zinc blende BeO, (110)-oriented surface, 13.4 Å film / DFT-PBEsol / ionization energy 7.27 eV
Ca3TaN3 (space group Cmcm), (001) surface, 12.7 Å film / vdW-DF-cx / ionization energy 3.30 eV
LuVO3 (space group Pnma), (100) surface, 5.5 Å film / HSEsol (remark: doubtful: this k-mesh is coarse for a metal) / ionization energy 4.94 eV
InGa2P3 (space group No. 5), (100)-oriented surface, 17.7 Å film / DFT-r2SCAN / ionization energy 5.40 eV
ScCuSnS3 (space group No. 36), (110)-oriented surface, 7.2 Å film / DFT-PBEsol / ionization energy 5.16 eV
Pb3CdSnS5 (space group No. 160), (11-20)-oriented surface, 8.2 Å film / vdW-DF2 / ionization energy 5.05 eV
SiP, Al-for-Si substitution in a sheet, 1 in 32 / HSEsol (remark: doubtful) / ionization energy 6.37 eV
SiBiTe3 (space group No. 148), 2D sheet, 1 layer / DFT-r2SCAN / ionization energy 5.50 eV
Ag2HgSiSe3Te (space group No. 8), (010)-oriented surface, 12.5 Å film / DFT-PBEsol / ionization energy 5.55 eV
β-NaGaO2, (010)-oriented surface, 10.8 Å film / DFT-r2SCAN / ionization energy 6.01 eV
Ga2AsBi (space group No. 122), (110)-oriented surface, 19.1 Å film / DFT-r2SCAN / ionization energy 4.57 eV
Bi2Se3 (space group R-3c), (0001) surface, 9.7 Å film / HSEsol / ionization energy 5.18 eV
LaOAt (space group No. 129), 2D sheet, 2 layers / r²SCAN+D3(BJ) / ionization energy 6.20 eV
SrH4N2 (space group I41/amd), (001) surface, 8.2 Å film / PBEsol+D3(BJ) / ionization energy 3.97 eV
Bi2Sb2S3Te3 (space group No. 6), 2D sheet, 1 layer / r²SCAN+D3(BJ)+SOC / ionization energy 5.36 eV
NaO (space group No. 194), (11-20)-oriented surface, 7.4 Å film / DFT-r2SCAN / ionization energy 3.06 eV